Calculated properties

r2SCAN predicts that LaRuRhSi$_2$ (space group I$\bar{4}$m2) has a plasma frequency of 4.24 eV, a rms Fermi velocity of 5.00 ×10⁵ m/s, a resistivity times mean free path of 15.5 ×10⁻¹⁶ Ω m², a lowest plasma frequency of 3.39 eV, a highest plasma frequency of 5.57 eV and a resistivity times mean free path along best axis of 9.32 ×10⁻¹⁶ Ω m².

r2SCAN predicts that V$_4$GaAsN$_2$ (space group P$\bar{6}$m2) has a plasma frequency of 3.37 eV, a rms Fermi velocity of 3.07 ×10⁵ m/s, a resistivity times mean free path of 14.6 ×10⁻¹⁶ Ω m², a lowest plasma frequency of 2.64 eV, a highest plasma frequency of 3.68 eV and a resistivity times mean free path along best axis of 11.7 ×10⁻¹⁶ Ω m².

r2SCAN predicts that ZrCo$_5$Zn$_7$ (space group Imm2) has a plasma frequency of 3.11 eV, a rms Fermi velocity of 3.17 ×10⁵ m/s, a resistivity times mean free path of 19.1 ×10⁻¹⁶ Ω m², a lowest plasma frequency of 3.01 eV, a highest plasma frequency of 3.20 eV and a resistivity times mean free path along best axis of 18.6 ×10⁻¹⁶ Ω m².

r2SCAN gives W$_7$Co$_6$ (space group R$\bar{3}$m) a plasma frequency of 2.45 eV, a rms Fermi velocity of 1.83 ×10⁵ m/s, a resistivity times mean free path of 16.7 ×10⁻¹⁶ Ω m², a lowest plasma frequency of 1.98 eV, a highest plasma frequency of 2.66 eV and a resistivity times mean free path along best axis of 14.2 ×10⁻¹⁶ Ω m².

r2SCAN predicts that LaAu$_2$AlSi (space group P4/nmm) has a plasma frequency of 4.92 eV, a rms Fermi velocity of 7.13 ×10⁵ m/s, a resistivity times mean free path of 16.0 ×10⁻¹⁶ Ω m², a lowest plasma frequency of 4.52 eV, a highest plasma frequency of 5.11 eV and a resistivity times mean free path along best axis of 14.7 ×10⁻¹⁶ Ω m².

r2SCAN predicts that MgHf$_3$Fe$_8$ (space group R3m) has a plasma frequency of 2.76 eV, a rms Fermi velocity of 2.59 ×10⁵ m/s, a resistivity times mean free path of 20.8 ×10⁻¹⁶ Ω m², a lowest plasma frequency of 2.33 eV, a highest plasma frequency of 2.95 eV and a resistivity times mean free path along best axis of 18.6 ×10⁻¹⁶ Ω m².

r2SCAN predicts that Mg$_4$IrAg$_2$ (space group R$\bar{3}$m) has a plasma frequency of 5.30 eV, a rms Fermi velocity of 7.05 ×10⁵ m/s, a resistivity times mean free path of 12.8 ×10⁻¹⁶ Ω m², a lowest plasma frequency of 4.49 eV, a highest plasma frequency of 5.67 eV and a resistivity times mean free path along best axis of 11.6 ×10⁻¹⁶ Ω m².

r2SCAN predicts that Cr2RuC (space group R3m) has a plasma frequency of 3.34 eV, a rms Fermi velocity of 2.50 ×10⁵ m/s, a resistivity times mean free path of 12.1 ×10⁻¹⁶ Ω m², a lowest plasma frequency of 2.39 eV, a highest plasma frequency of 3.73 eV and a resistivity times mean free path along best axis of 9.95 ×10⁻¹⁶ Ω m².

r2SCAN predicts that RbAg5Se3 (space group P4/nbm) has a plasma frequency of 0.60 eV, a rms Fermi velocity of 2.42 ×10⁵ m/s, a resistivity times mean free path of 448 ×10⁻¹⁶ Ω m², a lowest plasma frequency of 0.50 eV, a highest plasma frequency of 0.64 eV and a resistivity times mean free path along best axis of 369 ×10⁻¹⁶ Ω m².

r2SCAN predicts that ScTi$_2$In$_4$ (space group I4/mmm) has a plasma frequency of 2.58 eV, a rms Fermi velocity of 3.13 ×10⁵ m/s, a resistivity times mean free path of 24.5 ×10⁻¹⁶ Ω m², a lowest plasma frequency of 2.53 eV, a highest plasma frequency of 2.67 eV and a resistivity times mean free path along best axis of 23.9 ×10⁻¹⁶ Ω m².

r2SCAN gives Mg2InSn2 (space group P4/mbm) a plasma frequency of 6.31 eV, a rms Fermi velocity of 10.9 ×10⁵ m/s, a resistivity times mean free path of 14.5 ×10⁻¹⁶ Ω m², a lowest plasma frequency of 4.73 eV, a highest plasma frequency of 8.64 eV and a resistivity times mean free path along best axis of 8.73 ×10⁻¹⁶ Ω m².

r2SCAN predicts that NpRu$_2$Si$_2$ (space group I4/mmm) has a plasma frequency of 3.48 eV, a rms Fermi velocity of 3.85 ×10⁵ m/s, a resistivity times mean free path of 17.2 ×10⁻¹⁶ Ω m², a lowest plasma frequency of 2.78 eV, a highest plasma frequency of 4.57 eV and a resistivity times mean free path along best axis of 10.6 ×10⁻¹⁶ Ω m².